First-principles data

Formula  Case  Functional  Remark  Isotropic ¹⁴N hfcc [MHz]  ¹⁴N dipolar HFCC A<sub>dip</sub> (A∥ = A<sub>iso</sub> + 2A_dip) [MHz]  Quadrupolar coupling constant C<sub>Q</sub> for nitrogen-14 [MHz]  Asymmetry parameter of the electric-field-gradient (EFG) tensor  Spin-up minus spin-down electron count in the atom's Voronoi cell [electrons]  Site-projected net spin of s character (PAW sphere) [electrons]
2H-aluminum nitride  B-for-Al substitution adjacent to a Ge-for-Al substitution (B<sub>Al</sub>–Ge<sub>Al</sub>), charge 0, spin 1/2, about C1 symmetry, nucleus: N with 3 Al at 1.88 to 1.90 Å and 1 Ge at 1.95 Å, 1.95 Å from the atom with the most spin  HSE  this charge is never the stable one  31.0  2.96  1.56  0.22  0.066  0.010